DFT results

According to ωB97X-D3(BJ), the gas-phase abstraction by atomic O from Ni(tmeda)Cl$_{2}$, giving Ni(CH$_{3}$N(CH$_{3}$)CH$_{2}$CHN(CH$_{3}$)CH$_{3}$)Cl$_{2}$ and OH (tmeda: tetramethylethylenediamine) has a length of the newly formed O–H bond in the second product of 0.98 Å, an O-H Mayer BO (bond formed, product 2) of 0.99 and a Hirshfeld charge on O in the second product of -0.17 e.